DFT results

Formula, Symmetry, System, Method, Remark, Substitution energy [eV]
MgPd2Cu, P4/mmm, "cobalt replacing palladium, substitution level 1/16", DFT (PBEsol), doubtful: it relaxed to a cell whose proportions differ from the given one's by over 8%, 1.8
Ag3PSe4, P-43n, "tin replacing phosphorus, substitution level 1/4", hybrid DFT (HSE06), doubtful: it includes the strain energy of another functional's geometry, 0.1
Ti2NbAl3, Cmmm, "In substituting for Al (next to 4 Al, 2 Nb and 6 Ti), 1 in 18", SevenNet-0 (machine-learned potential), -, 0.7
CaAgAl6, P4/mmm, "Pb substituting for Al (4-fold site), 1 in 24", hybrid DFT (HSE06), -, 0.9
Hf2ZrTiN4, P4/mmm, "boron replacing nitrogen (next to 4 Hf and 2 Zr), substitution level 1/16", DFT (PBEsol), -, 2.8
Mg3Pd4Sb, R-3m, "Bi substituting for Sb, 1 in 4", optB88-vdW, doubtful: it includes the strain energy of another functional's geometry, 0.5
CrAu6In, P4/mmm, "Fe substituting for Cr, 1 in 4", r²SCAN+rVV10, "not the ground state; doubtful: the run may have ended in a false, metastable or unconverged electronic or spin state", 0.7
L12 Pd3Sn, Pm-3m, "bismuth replacing palladium, substitution level 1/24", DFT (r2SCAN), doubtful, 2.1
MgLa2Pt3Sn4, C222, "gallium replacing tin (site 3 of 3), substitution level 1/12", DFT (r2SCAN), -, 0.0
ZrPt3S3Se5, Pm, "phosphorus replacing sulfur (next to 2 Pt and 1 Zr), substitution level 1/6", r²SCAN+D3(BJ), -, 1.5
ZrTi2H4, Fd-3m, "W substituting for Ti, 1 in 16", DFT (r2SCAN), doubtful, 1.3
Zn2GeSiN4, I-4, "tin replacing germanium, substitution level 1/4", DFT (r2SCAN), -, 1.3
Mg2AuIn, P4/mmm, "lead replacing indium, substitution level 1/8", BLYP, doubtful: it includes the strain energy of another functional's geometry, 0.2
LiVSe2, R3m, "magnesium replacing vanadium, substitution level 1/7", DFT (PBEsol), "doubtful: the cells may be in different spin or electronic states, so their differences needn't come from the stated change", 0.9
Pt3AgCu8, Pmmm, "Au substituting for Cu (site 4 of 5), 1 in 32", DFT (r2SCAN), -, 0.4
Ti3Nb2Ru5, P-1, "zirconium replacing niobium, substitution level 1/6", hybrid DFT (HSE06), -, -0.9